Calculated properties

[PBEsol] Co1 Ge1 Sc1 [P-62m, No. 189] (remark: without LO-TO splitting): ω_max(Γ) = 313 cm-1
[SCAN+rVV10] Cl8 Nb1 W1 [C2, No. 5]: E_form = -1.29 eV atom⁻¹
[TASK] (11-20) F6 Pd1 Sr1 surface [R-3m, No. 166], d_slab = 3.6 Å: calculated electronic band gap = 2.59 eV
[LDA] (101) Ir1 Zr2 surface [I4/mcm, No. 140], d_slab = 6.4 Å: mean density of states in a window of roughly ±0.2 eV centred on E_F = 1.212 states/eV per atom
[LAK] Ir2 Ni1 Sc3 Sn3 [P31m, No. 157], neutral Sc-on-Ir antisite defect, 27-atom host supercell: mean density of states in a window of roughly ±0.4 eV centred on E_F = 0.353 states/eV per atom
[r²SCAN] AuAgIn [I4mm], (110) surface, 10.1 Å film: mean nearest-neighbour distance = 2.903 Å, film thickness t from the outermost nuclear positions = 7.992 Å, separation of the closest pair of atoms = 2.897 Å
[HISS+SOC] BaAgBi [P4/nmm], (100) surface, 10.0 Å film (remark: doubtful: the gap is so narrow that the bands may be crossed or inverted): calculated direct band gap = 0.101 eV
[PBEsol] (110) Cu1 Ni1 Rh1 Zn1 surface [F-43m, No. 216], d_slab = 4.1 Å: specific surface energy = 1.86 J/m²
[r²SCAN] Ga1 In1 N2 Sc4 [P-6m2, No. 187], Se on the N site, substituted fraction x = 1/8: length of lattice vector a = 3.309 Å, c = 14.43 Å, average of the 6 shortest interatomic distances from the doping site = 2.485 Å, per-atom volume change ΔV/V_0 = 4.065 %
[HISS] Ti4 W1 [P2_1/m, No. 11]: mean density of states in a window of roughly ±0.2 eV centred on E_F = 0.504 states/eV per atom
[sX-LDA] (100) Ag1 As1 Li2 S4 surface [I-42m, No. 121], d_slab = 8.3 Å: ionization potential = 6.48 eV
[rVV10] Hf1 S6 V1 Zr1 [R3, No. 146]: volume per atom = 21.2 Å3/atom
[WC] Be1 Cd1 Te3 Zn1 [P3m1, No. 156]: electron effective mass m* = 0.10 mₑ
[WC] Pd2NiF8 [C2/m], (100) surface, 13.4 Å film (remark: not the ground state): work function = 6.78 eV
[HSE12s] Ag4 Ru1 Y5 [P4/mmm, No. 123]: mean density of states in a window of roughly ±0.2 eV centred on E_F = 0.521 states/eV per atom
[r²SCAN] F3 K1 Mn1 [I4/mcm, No. 140], Ga on the Mn site, substituted fraction x = 1/8: length of lattice vector a = 5.883 Å, c = 8.406 Å, average of the 6 shortest interatomic distances from the doping site = 2.124 Å, per-atom volume change ΔV/V_0 = 0.472 %
[r2SCAN+SOC] Ir1 Sn1 [P-3m1, No. 164]: mean density of states in a window of roughly ±0.4 eV centred on E_F = 0.446 states/eV per atom
[PBEsol] CdIn4As4Se [R3m], S substituting for As (site 1 of 4), 1 in 16 (remark: doubtful): substitutional energy = -0.40 eV
[LDA] ordered In0.8Al0.2N [I-4m2, No. 119]: calculated widest DOS gap near the Fermi level E_F = 0.223 eV, calculated HOMO-LUMO energy gap ΔE_HL = 0.223 eV
[PBEsol] CsCl-type CsH [Pm-3m], (110) surface, 7.9 Å film (remark: doubtful: the cell, or its vacuum, may be too small for this result): electron affinity χ = 0.72 eV
[PET-MAD-S 1.6 (machine-learned potential)] Rh2 W1 [I4_1/amd, No. 141]: lowest q = 0 optical phonon frequency ν_opt (minus sign if imaginary) = 85.67 cm-1
[PBEsol] (100) Cu2 Se3 Si1 surface [Cmc2_1, No. 36], d_slab = 17.2 Å: calculated direct band gap = 0.928 eV
[r2SCAN+rVV10] Cu2 Mg1 Zn4 [R-3m, No. 166]: mean density of states in a window of roughly ±0.2 eV centred on E_F = 0.177 states/eV per atom
[r²SCAN] Ca3 In1 N1 Sb2 [Immm, No. 71], neutral Sb-on-In antisite defect, 35-atom host supercell: mean radial displacement of the defect's first coordination shell (positive outward) = 0.041 Å, maximum atomic displacement in the host lattice = 0.041 Å
[HSEsol] (100) Ga1 N1 Sr1 surface [P4/nmm, No. 129], d_slab = 9.4 Å (remark: doubtful: this k-mesh is coarse for a metal): work function = 2.84 eV
[MS1] ordered In0.75Ga0.25Te [Cmmm, No. 65], neutral In monovacancy (site 1 of 2), 32-atom host supercell: mean density of states in a window of roughly ±0.4 eV centred on E_F = 0.370 states/eV per atom
[HSE06] As2 Ga1 In5 P4 [P-4m2, No. 115], S on the P site (next to 4 In), substituted fraction x = 1/8 (remark: doubtful: it includes the strain energy of another functional's geometry): substitutional energy = 0.42 eV
[r²SCAN] Al2 Hf3 O12 Sr3 [R3, No. 146], neutral O monovacancy (site 1 of 4), 40-atom host supercell: mean radial displacement of the defect's first coordination shell (positive outward) = -0.019 Å, maximum atomic displacement in the host lattice = 0.748 Å
[HSE06] ordered Hf0.75Ti0.25Se2, freestanding sheet: electron affinity χ = 5.08 eV
[r²SCAN] (010) S1 Se1 Zr1 surface [Pnma, No. 62], d_slab = 5.8 Å: specific surface energy = 0.91 J/m²
[r²SCAN] magnetite (Fe3O4) [Fd-3m], Re substituting for Fe (6-fold site), 8.33% Re (remark: doubtful): length of lattice vector a = 8.477 Å, average of the 6 shortest interatomic distances from the doping site = 2.000 Å, per-atom volume change ΔV/V_0 = 0.929 %
[HSE03] Ag3 Al4 In1 La2 [P-4m2, No. 115], Au on the Ag site (5-fold site), substituted fraction x = 1/12: mean density of states in a window of roughly ±0.4 eV centred on E_F = 0.397 states/eV per atom